First-principles data

When Cs4Co2Se3SF2 [Cm, no. 8] is calculated with DFT-HSE06, the E_mix (ref. Cs2CoS2F and Cs2CoSe2F, both P-3m1) is 3.620 meV per atom.
We ran DFT-HSE06 on Cs4Co2SeS3F2 [Cm, no. 8] and found that its E_mix (ref. Cs2CoS2F and Cs2CoSe2F, both P-3m1) is 3.598 meV per atom.